GGA-PBEsol run on Cu2InBSe4 [#82] finished: formation energy from the elements = -0.24 eV/atom
DFT-LDA run on Y2InBiO7 [#40] (remark: doubtful: it includes the strain energy of another functional's geometry) finished: formation energy from the elements = -2.64 eV/atom
r²SCAN+rVV10 run on Ti2ZnSn [#123] finished: formation energy from the elements = -0.35 eV/atom
HSE run on HfTiGe [#46] finished: formation energy from the elements = -0.65 eV/atom
MACE-MPA-0 (machine-learned potential) run on V6CoSe2 [P-62m] finished: formation energy from the elements = -0.24 eV/atom
r²SCAN+D3(BJ)-ATM run on Ca2AlNbO6 [#225] finished: formation energy from the elements = -3.28 eV/atom
WC run on GaAl2InAs2PSb [Pm] finished: formation energy from the elements = -0.26 eV/atom
GGA-PBEsol run on NaLiSe [#131] finished: formation energy from the elements = -1.08 eV/atom
GGA-PBEsol run on LaPd4Au [#65] finished: formation energy from the elements = -0.59 eV/atom
GGA-PBEsol run on SrCa2LaNi [P4/mmm] finished: formation energy from the elements = -0.06 eV/atom
RPA@r²SCAN run on CsSnP [#160] finished: formation energy from the elements = -0.42 eV/atom
r²SCAN+rVV10+SOC run on K2PbSnCl6 [#146] finished: formation energy from the elements = -1.66 eV/atom
GGA-PBEsol run on chalcopyrite zinc silicon arsenide finished: formation energy from the elements = -0.17 eV/atom [lab value: formation enthalpy -92.9 kJ/mol]
GGA-PBEsol run on Bi2CrInO6 [#146] finished: formation energy from the elements = -1.50 eV/atom
PET-MAD-S 1.6 (machine-learned potential) run on LaInTe2 [#160] finished: formation energy from the elements = -1.23 eV/atom
WC run on Cs2AuCl [#160] finished: formation energy from the elements = -1.06 eV/atom
DFT-LDA run on KRb3Tl2I6 [#5] finished: formation energy from the elements = -1.50 eV/atom
r²SCAN+D3(BJ) run on AgGaP2Se4S2 [C2] finished: formation energy from the elements = -0.34 eV/atom
r²SCAN run on Ga4Sb3P [P-43m] finished: formation energy from the elements = -0.25 eV/atom
OFR2 run on Ti5MoSi2 [#115] (remark: doubtful: it includes the strain energy of another functional's geometry) finished: formation energy from the elements = -0.45 eV/atom
MS0 run on Ta2RuAl [#71] finished: formation energy from the elements = -0.38 eV/atom
HSE run on Ta2Ti2MoP5 [P-6m2] (remark: doubtful: it includes the strain energy of another functional's geometry) finished: formation energy from the elements = -1.02 eV/atom
LAK run on Sc2HfIr2 [#164] (remark: doubtful: it includes the strain energy of another functional's geometry) finished: formation energy from the elements = -0.99 eV/atom
r²SCAN run on Na2Ge2O5 [C2/m] finished: formation energy from the elements = -1.76 eV/atom
PET-MAD-S 1.6 (machine-learned potential) run on Cu2ZnSnS2Se2 [Fmm2] finished: formation energy from the elements = -0.53 eV/atom
HSE run on RbIrSe2 [R-3m] finished: formation energy from the elements = -0.78 eV/atom
PET-OMat-S (machine-learned potential) run on CaAu2SiSTe3 [Cm] finished: formation energy from the elements = -0.47 eV/atom
GGA-PBEsol run on Ga4Al [C2/m] finished: formation energy from the elements = 0.02 eV/atom
r²SCAN run on MgBi2O4 [#12] finished: formation energy from the elements = -1.72 eV/atom
r²SCAN run on ZrNi6P4 [#187] finished: formation energy from the elements = -0.67 eV/atom
GGA-PBEsol run on Sr4Au2N [#139] finished: formation energy from the elements = -0.60 eV/atom
BLYP run on Na2CdS2 [#156] (remark: doubtful: it includes the strain energy of another functional's geometry) finished: formation energy from the elements = -1.10 eV/atom